- La2Co3Si in R-3m: r²SCAN real dielectric function ε1(633 nm) 2.3, imaginary part of the dielectric constant at a wavelength of 633 nm 27
- BaRh2GaGe in I4mm: r²SCAN ρλ along the worst axis 29.7 ×10⁻¹⁶ Ω m²